Simulation summary

Pt13Ag3 (space group P-6m2), V_Pt[0] (next to 2 Ag and 10 Pt), 48 atoms per supercell
functional: r2SCAN
mean radial shift ⟨Δr⟩ of the defect's first neighbours (negative if inward): -0.056 Å
greatest distance moved by any host atom: 0.119 Å

MoOCl4 (space group I4)
functional: rev-vdW-DF2
ΔH_f: -1.26 eV atom⁻¹
measured: MoOCl4 (phase not stated): formation enthalpy -153 kcal/mol, or -1.106 eV/atom (298 K)

MgAg12Sn3 (space group P4/mmm), neutral Mg-on-Ag antisite (site 2 of 5), 32-atom cell, from the pure elements
functional: BLYP
remark: doubtful: it includes the strain energy of another functional's geometry
formation enthalpy: -0.59 eV

Ag4Zn5 (space group I4/mmm), Ni_Zn (next to 4 Ag and 8 Zn), 1 out of 15
functional: PBEsol
substitutional energy: 0.11 eV

BiNbO4 (space group Cmc21)
functional: PBEsol
ΔH_f: -2.16 eV atom⁻¹

ZrTaSi (space group I4/mmm), (001)-oriented surface, 21.9 Å thin film
functional: r2SCAN
electron work function: 3.04 eV

VCr2Pt8 (space group Immm), (001) surface, 5.8 Å film
functional: vdW-DF2
density of states within about 0.2 eV of the Fermi energy: 0.904 states/eV per atom
spin polarisation near the Fermi level: 35.56 %
maximum site-projected spin moment: 2.997 Bohr magnetons

Mn2CoGa (space group F-43m)
functional: MS1
remark: doubtful: the run may have ended in a false, metastable or unconverged electronic or spin state
density of states within about 0.4 eV of the Fermi energy: 0.450 states/eV per atom
spin polarisation near the Fermi level: 14.69 %
maximum site-projected spin moment: 3.585 Bohr magnetons

MgZn3Cd2S2Se4 (space group Cm)
functional: HSE06
mean nearest-neighbour (NN) distance of zinc for a coordination number of 4: 2.450 Å
mean nearest-neighbour (NN) distance of cadmium for a coordination number of 4: 2.615 Å

LuTaO4 (space group C2/m)
functional: MACE-MPA-0 (machine-learned potential)
incompressibility: 152 GPa

Zr2V3Ir (space group R-3m), Mn_V, 1 out of 12
functional: r2SCAN
substitutional energy: 0.44 eV

D022 NbPd3 (space group I4/mmm), Ge substituting for Pd (site 1 of 2), 3.7% Ge
functional: HSE06
density of states within about 0.4 eV of the Fermi energy: 0.359 states/eV per atom